Calculated properties

According to the Bethe-Salpeter equation (on r2SCAN's bands), Ca3Cu2S2F4 (I4/mmm) has a Bethe-Salpeter binding energy E_b of the first singlet exciton of 0.426 eV, a first bright exciton energy above S_1 of 0.000 meV, a total oscillator strength f_tot of the first bright exciton of 0.65 per nm³ and a singlet–triplet exchange splitting of the lowest exciton of 41.2 meV. According to the Bethe-Salpeter equation (on r2SCAN's bands), ilmenite-type LiTaO3 (R-3) (gap: G0W0) has a Bethe-Salpeter binding energy E_b of the first singlet exciton of 1.167 eV, a first bright exciton energy above S_1 of 19 meV, a splitting between the lowest singlet and the first non-dark singlet of 19 meV, a total oscillator strength f_tot of the first bright exciton of 0.27 per nm³, an oscillator strength of the first bright exciton along its strongest polarization direction of 0.8 per nm³ and a singlet–triplet exchange splitting of the lowest exciton of 301.0 meV. According to the Bethe-Salpeter equation (on r2SCAN's bands), MgGaCl₃ (magnesium gallium chloride) (R3̄) has a Bethe-Salpeter binding energy E_b of the first singlet exciton of 0.906 eV, a first bright exciton energy above S_1 of 0.000 meV, a splitting between the lowest singlet and the first non-dark singlet of 0.000 meV, a total oscillator strength f_tot of the first bright exciton of 5.28 per nm³, an oscillator strength of the first bright exciton along its strongest polarization direction of 7.9 per nm³ and a singlet–triplet exchange splitting of the lowest exciton of 965.9 meV. According to the Bethe-Salpeter equation (on r2SCAN's bands), Sn₂OF₂ (C2/m) (gap: G0W0) has a Bethe-Salpeter binding energy E_b of the first singlet exciton of 0.352 eV, a first bright exciton energy above S_1 of 0.000 meV, a total oscillator strength f_tot of the first bright exciton of 2.24 per nm³, an oscillator strength of the first bright exciton along its strongest polarization direction of 6.7 per nm³ and a singlet–triplet exchange splitting of the lowest exciton of 426.3 meV. At the the Bethe-Salpeter equation (on r2SCAN's bands) level, CsRbCu₂Se₂ (cesium rubidium copper selenide) (P2₁/m) shows a Bethe-Salpeter binding energy E_b of the first singlet exciton of 0.635 eV, a first bright exciton energy above S_1 of 0.000 meV, a splitting between the lowest singlet and the first non-dark singlet of 0.000 meV, a total oscillator strength f_tot of the first bright exciton of 2.52 per nm³, an oscillator strength of the first bright exciton along its strongest polarization direction of 7.6 per nm³ and a singlet–triplet exchange splitting of the lowest exciton of 79.5 meV. According to the Bethe-Salpeter equation (on r2SCAN's bands), RbInSn₂F₆ (rubidium indium tin fluoride) (Fm3̄m) has a Bethe-Salpeter binding energy E_b of the first singlet exciton of 0.270 eV and a singlet–triplet exchange splitting of the lowest exciton of 131.3 meV. According to the Bethe-Salpeter equation (on r2SCAN's bands), KNaO (potassium sodium oxide) (P4/nmm) has a Bethe-Salpeter binding energy E_b of the first singlet exciton of 0.650 eV, a first bright exciton energy above S_1 of 0.000 meV, a total oscillator strength f_tot of the first bright exciton of 2.50 per nm³ and a singlet–triplet exchange splitting of the lowest exciton of 111.3 meV. At the the Bethe-Salpeter equation (on r2SCAN's bands) level, RbO2H (Cmc21) shows a Bethe-Salpeter binding energy E_b of the first singlet exciton of 3.084 eV, a first bright exciton energy above S_1 of 1152 meV, a total oscillator strength f_tot of the first bright exciton of 0.18 per nm³, an oscillator strength of the first bright exciton along its strongest polarization direction of 0.5 per nm³ and a singlet-triplet splitting of the lowest excitons of 1173.7 meV. At the the Bethe-Salpeter equation (on r2SCAN's bands) level, Cs₂YInCl₆ (cesium yttrium indium chloride) (Fm3̄m) shows a Bethe-Salpeter binding energy E_b of the first singlet exciton of 0.677 eV, a first bright exciton energy above S_1 of 0.000 meV and a singlet–triplet exchange splitting of the lowest exciton of 828.2 meV. According to the Bethe-Salpeter equation (on r2SCAN's bands), ScGe₂Cl₆F (P6̄m2) has a Bethe-Salpeter binding energy E_b of the first singlet exciton of 0.343 eV and a singlet–triplet exchange splitting of the lowest exciton of 0.200 meV. At the the Bethe-Salpeter equation (on r2SCAN's bands) level, CsPHF₅ (P1) (gap: G0W0) shows a Bethe-Salpeter binding energy E_b of the first singlet exciton of 2.861 eV, a first bright exciton energy above S_1 of 0.000 meV, a splitting between the lowest singlet and the first non-dark singlet of 0.000 meV, a total oscillator strength f_tot of the first bright exciton of 2.20 per nm³, an oscillator strength of the first bright exciton along its strongest polarization direction of 6.6 per nm³ and a singlet–triplet exchange splitting of the lowest exciton of 1003.1 meV. At the the Bethe-Salpeter equation (on r2SCAN's bands) level, CsNaH2 (P4/nmm) shows a Bethe-Salpeter binding energy E_b of the first singlet exciton of 0.757 eV, a first bright exciton energy above S_1 of 0.000 meV, a splitting between the lowest singlet and the first non-dark singlet of 0.000 meV, a total oscillator strength f_tot of the first bright exciton of 3.02 per nm³, an oscillator strength of the first bright exciton along its strongest polarization direction of 4.5 per nm³ and a singlet–triplet exchange splitting of the lowest exciton of 298.5 meV. According to the Bethe-Salpeter equation (on r2SCAN's bands), RbTlCl2 (P4/mmm) has a Bethe-Salpeter binding energy E_b of the first singlet exciton of 0.415 eV, a first bright exciton energy above S_1 of 0.000 meV, a total oscillator strength f_tot of the first bright exciton of 1.53 per nm³ and an oscillator strength of the first bright exciton along its strongest polarization direction of 2.3 per nm³. At the the Bethe-Salpeter equation (on r2SCAN's bands) level, K3P4N6F4(PF6) (R-3) (gap: G0W0) shows a Bethe-Salpeter binding energy E_b of the first singlet exciton of 1.371 eV, a first bright exciton energy above S_1 of 0.000 meV, a splitting between the lowest singlet and the first non-dark singlet of 0.000 meV, a total oscillator strength f_tot of the first bright exciton of 4.44 per nm³, an oscillator strength of the first bright exciton along its strongest polarization direction of 6.7 per nm³ and a singlet–triplet exchange splitting of the lowest exciton of 232.0 meV. According to the Bethe-Salpeter equation (on r2SCAN's bands), Ga₂ZrCl₆ (gallium zirconium chloride) (R3̄) has a Bethe-Salpeter binding energy E_b of the first singlet exciton of 0.835 eV, a first bright exciton energy above S_1 of 0.000 meV, a total oscillator strength f_tot of the first bright exciton of 1.76 per nm³ and a singlet–triplet exchange splitting of the lowest exciton of 154.7 meV. At the the Bethe-Salpeter equation (on r2SCAN's bands) level, silver(I) nitrate (R3c) shows a Bethe-Salpeter binding energy E_b of the first singlet exciton of 1.519 eV, a first bright exciton energy above S_1 of 854 meV, a splitting between the lowest singlet and the first non-dark singlet of 435 meV, a total oscillator strength f_tot of the first bright exciton of 0.64 per nm³, an oscillator strength of the first bright exciton along its strongest polarization direction of 1.0 per nm³ and a singlet–triplet exchange splitting of the lowest exciton of 336.8 meV. At the the Bethe-Salpeter equation (on r2SCAN's bands) level, K₃NaH₄ (potassium sodium hydride) (R3̄m) shows a Bethe-Salpeter binding energy E_b of the first singlet exciton of 1.048 eV, a first bright exciton energy above S_1 of 13 meV, a total oscillator strength f_tot of the first bright exciton of 7.58 per nm³, an oscillator strength of the first bright exciton along its strongest polarization direction of 11.4 per nm³ and a singlet–triplet exchange splitting of the lowest exciton of 374.1 meV. At the the Bethe-Salpeter equation (on r2SCAN's bands) level, NaLiO2 (P63/mmc) (gap: G0W0) shows a Bethe-Salpeter binding energy E_b of the first singlet exciton of 2.024 eV, a first bright exciton energy above S_1 of 0.000 meV, a splitting between the lowest singlet and the first non-dark singlet of 0.000 meV, a total oscillator strength f_tot of the first bright exciton of 0.15 per nm³, an oscillator strength of the first bright exciton along its strongest polarization direction of 0.2 per nm³ and a singlet–triplet exchange splitting of the lowest exciton of 1064.1 meV. According to the Bethe-Salpeter equation (on r2SCAN's bands), S₃O₈ (P1) (gap: G0W0) has a Bethe-Salpeter binding energy E_b of the first singlet exciton of 3.100 eV, a first bright exciton energy above S_1 of 0.000 meV, a total oscillator strength f_tot of the first bright exciton of 0.40 per nm³, an oscillator strength of the first bright exciton along its strongest polarization direction of 1.2 per nm³ and a singlet–triplet exchange splitting of the lowest exciton of 1112.5 meV. At the the Bethe-Salpeter equation (on r2SCAN's bands) level, SrSnF4 (P4/nmm) shows a Bethe-Salpeter binding energy E_b of the first singlet exciton of 0.976 eV, a first bright exciton energy above S_1 of 0.000 meV, a splitting between the lowest singlet and the first non-dark singlet of 0.000 meV, a total oscillator strength f_tot of the first bright exciton of 7.54 per nm³, an oscillator strength of the first bright exciton along its strongest polarization direction of 11.3 per nm³ and a singlet–triplet exchange splitting of the lowest exciton of 611.9 meV. At the the Bethe-Salpeter equation (on r2SCAN's bands) level, NaTl2BiCl6 (Fm-3m) shows a Bethe-Salpeter binding energy E_b of the first singlet exciton of 0.586 eV and a singlet–triplet exchange splitting of the lowest exciton of 497.3 meV. At the the Bethe-Salpeter equation (on r2SCAN's bands) level, silicon disulfide (P2₁/c) shows a Bethe-Salpeter binding energy E_b of the first singlet exciton of 0.530 eV, a first bright exciton energy above S_1 of 191 meV, a total oscillator strength f_tot of the first bright exciton of 0.98 per nm³, an oscillator strength of the first bright exciton along its strongest polarization direction of 2.9 per nm³ and a singlet–triplet exchange splitting of the lowest exciton of 262.3 meV. According to the Bethe-Salpeter equation (on r2SCAN's bands), As₃O₃Br₃ (P31m) has a Bethe-Salpeter binding energy E_b of the first singlet exciton of 1.074 eV, a first bright exciton energy above S_1 of 0.000 meV, a total oscillator strength f_tot of the first bright exciton of 3.14 per nm³, an oscillator strength of the first bright exciton along its strongest polarization direction of 9.4 per nm³ and a singlet–triplet exchange splitting of the lowest exciton of 507.5 meV. At the the Bethe-Salpeter equation (on r2SCAN's bands) level, SnNbCl₇ (tin niobium chloride) (Cm) (gap: HSE06) shows a Bethe-Salpeter binding energy E_b of the first singlet exciton of 0.930 eV, a first bright exciton energy above S_1 of 0.000 meV, a splitting between the lowest singlet and the first non-dark singlet of 0.000 meV, a total oscillator strength f_tot of the first bright exciton of 1.71 per nm³, an oscillator strength of the first bright exciton along its strongest polarization direction of 5.1 per nm³ and a singlet–triplet exchange splitting of the lowest exciton of 104.0 meV. According to the Bethe-Salpeter equation (on r2SCAN's bands), Na₅KH₅F (C2/m) has a Bethe-Salpeter binding energy E_b of the first singlet exciton of 1.119 eV, a first bright exciton energy above S_1 of 3 meV, a splitting between the lowest singlet and the first non-dark singlet of 3 meV, a total oscillator strength f_tot of the first bright exciton of 3.80 per nm³, an oscillator strength of the first bright exciton along its strongest polarization direction of 11.4 per nm³ and a singlet–triplet exchange splitting of the lowest exciton of 547.1 meV. At the the Bethe-Salpeter equation (on r2SCAN's bands) level, magnesium tungsten oxide (C2/m) (gap: G0W0) shows a Bethe-Salpeter binding energy E_b of the first singlet exciton of 1.314 eV, a splitting between the lowest singlet and the first non-dark singlet of 263 meV and a singlet–triplet exchange splitting of the lowest exciton of 69.9 meV. According to the Bethe-Salpeter equation (on r2SCAN's bands), BaCaNH (R3m) (gap: G0W0) has a Bethe-Salpeter binding energy E_b of the first singlet exciton of 0.520 eV, a first bright exciton energy above S_1 of 5 meV, a total oscillator strength f_tot of the first bright exciton of 0.46 per nm³, an oscillator strength of the first bright exciton along its strongest polarization direction of 0.7 per nm³ and a singlet–triplet exchange splitting of the lowest exciton of 99.0 meV. At the the Bethe-Salpeter equation (on r2SCAN's bands) level, KSbO₂ (C2/c) shows a Bethe-Salpeter binding energy E_b of the first singlet exciton of 0.479 eV, a splitting between the lowest singlet and the first non-dark singlet of 334 meV and a singlet–triplet exchange splitting of the lowest exciton of 272.0 meV. At the the Bethe-Salpeter equation (on r2SCAN's bands) level, Na₂Sr₃O₄ (sodium strontium oxide) (R3̄m) shows a Bethe-Salpeter binding energy E_b of the first singlet exciton of 0.608 eV and a singlet–triplet exchange splitting of the lowest exciton of 145.2 meV. At the the Bethe-Salpeter equation (on r2SCAN's bands) level, Li₂CdO₂ (lithium cadmium oxide) (P4̄m2) shows a Bethe-Salpeter binding energy E_b of the first singlet exciton of 0.400 eV, a first bright exciton energy above S_1 of 0.000 meV, a total oscillator strength f_tot of the first bright exciton of 1.41 per nm³, an oscillator strength of the first bright exciton along its strongest polarization direction of 2.1 per nm³ and a singlet–triplet exchange splitting of the lowest exciton of 84.9 meV. According to the Bethe-Salpeter equation (on r2SCAN's bands), sodium trititanate (P2₁/m) (gap: G0W0) has a Bethe-Salpeter binding energy E_b of the first singlet exciton of 1.239 eV, a first bright exciton energy above S_1 of 354 meV and a splitting between the lowest singlet and the first non-dark singlet of 201 meV. According to the Bethe-Salpeter equation (on r2SCAN's bands), HgCl·H2O (C2) has a Bethe-Salpeter binding energy E_b of the first singlet exciton of 0.951 eV, a first bright exciton energy above S_1 of 0.000 meV, a total oscillator strength f_tot of the first bright exciton of 5.85 per nm³ and a singlet–triplet exchange splitting of the lowest exciton of 554.2 meV.